Computed values

33R-SiC [R3m], (10-11) surface, ending in SiC over SiC and SiC, from the bulk band edges by HSE06 → electron affinity 3.5 eV [experiment: SiC (4H, P63mc): electron affinity 3.1 eV]
Sr$_3$CaRhO$_6$ (10$\bar{1}$1) [R$\bar{3}$c], terminated by Sr over O, from the bulk band edges by HSE06 → electron affinity 3.3 eV
Rb$_2$UO$_2$Cl$_4$·2H$_2$O (1$\bar{1}$0) [P$\bar{1}$], terminated by O over H, from the bulk band edges by r2SCAN → electron affinity 4.6 eV
HgAl2S4 [I-4], (001) surface, ending in half a plane of Al over 2 S, from the bulk band edges by HSE06 → electron affinity 4.9 eV
β-BiAsO$_4$ (101), terminated by Bi over O, from the bulk band edges by HSE06 → electron affinity 2.7 eV
ordered CdTe$_{0.25}$Se$_{0.75}$ (010) [Pmm2], terminated by CdTe over CdSe, from the bulk band edges by r²SCAN+rVV10 → electron affinity 4.8 eV
SrSnTeO$_6$ (11$\bar{2}$2) [P312], terminated by O over O, from the bulk band edges by r2SCAN → electron affinity 4.2 eV
SrFe2(P2O7)2 [P-1], (112) surface, ending in O over half a plane of O and O, from the bulk band edges by r²SCAN+U → electron affinity 6.1 eV
BaLa$_2$Te$_4$ (001) [Cmcm], terminated by a half layer of BaTe over Te, from the bulk band edges by HSE06 → electron affinity 4.2 eV
La6TiGe2S14 [P3], (10-10) surface, ending in S over S and La, from the bulk band edges by r2SCAN → electron affinity 3.6 eV
ordered In$_{0.75}$Al$_{0.25}$Sb (110) [P$\bar{4}$3m], terminated by In$_2$Sb$_2$ over InAlSb$_2$, from the bulk band edges by r²SCAN+rVV10 → electron affinity 4.2 eV
NaAuO$_2$ (010) [Cmcm], terminated by Na over 2 O, from the bulk band edges by HSE06 → electron affinity 1.5 eV
Bi2OSe2 [P4/nmm], (102) surface, ending in Bi over Bi and O, from the bulk band edges by HSE06 → electron affinity 3.3 eV
BaSrAg$_2$P$_2$ (10$\bar{1}$2) [P$\bar{3}$m1], terminated by P over Ag, from the bulk band edges by r²SCAN+rVV10 → electron affinity 2.6 eV
Sb$_2$F$_7$ (011) [P2$_1$/m], terminated by a half layer of F over a half layer of F and F, from the bulk band edges by HSE06 → electron affinity 3.9 eV
RbSbBrF$_3$ (001) [P$\bar{1}$], terminated by Br over Sb, from the bulk band edges by r2SCAN → electron affinity 2.6 eV
pseudocubic Si3P4 [P-43m], (110) surface, ending in half a plane of SiP2 over P, from the bulk band edges by r2SCAN → electron affinity 5.0 eV
Cu$_2$Al$_2$SeS$_3$ (110) [C2], terminated by Se over Al, from the bulk band edges by r2SCAN → electron affinity 3.6 eV
YInO$_3$ (21$\bar{3}$0) [P6$_3$cm], terminated by In$_{0.5}$O (out of YInO$_3$) over a half layer of O, YIn$_{0.5}$O (out of YInO), a half layer of O and YInO$_3$, from the bulk band edges by r2SCAN → electron affinity 3.3 eV
SnSbBS$_4$ (100) [P2$_1$], terminated by a half layer of S over B, from the bulk band edges by r²SCAN+rVV10 → electron affinity 4.0 eV
Sr3NiPtO6 [R-3c], (10-11) surface, ending in Sr over O, from the bulk band edges by HSE06 → electron affinity 0.4 eV
La$_2$Zn$_2$O$_5$ (001) [Pnma], terminated by 2 O over O, from the bulk band edges by HSE06 → electron affinity 1.7 eV
Cs2Ni(NO3)4 [P-1], (010) surface, ending in half a plane of O over half a plane of O, half a plane of O, N, half a plane of O and N, from the bulk band edges by HSE06 → electron affinity 3.3 eV
LaBN$_2$ (001) [P$\bar{1}$], terminated by LaN over N, from the bulk band edges by HSE06 → electron affinity 0.1 eV